r2SCAN on r2SCAN+rVV10 geometries gives intact adsorbed InMe3 on bare cubic TaN(100), distorted (coverage 0.65 per nm²) (remark: the thin slab distorts; the surface is metastable, as it has a lower form; at best metastable, as a reacted form is lower) a work function (WF) of the surface with the adsorbed species of 3.07 eV.